DFT results

Cu2ZnAl2 (Pmmn, orthorhombic) by r²SCAN (remark: metallic, and in good metals electrons carry most of the heat) => B/G 1.87, longitudinal elastic wave velocity (vl) 5.87 km s⁻¹, speed of sound (transverse waves) 3.28 km s⁻¹, average speed of sound 3.65 km s⁻¹, Debye temperature θD 447 K, κ_min 1.2 W/m-K
Ca6GaAl2 (Immm, orthorhombic) by r²SCAN => B0 28 GPa